Computed values

LiGdH2O (Pnma) was studied in r2SCAN meta-GGA, where its net magnetic moment equals 0.00 μB per atom.